ordered Ge0.75Si0.25 in No. 164, +1.6% uniaxial strain along [0001], other dimensions held / RPBE / theoretical band gap 0.00 eV
HfSiC2 in No. 160, +1.5% uniaxial strain along [1-100], other dimensions held / HSE06@PBE / theoretical band gap 2.00 eV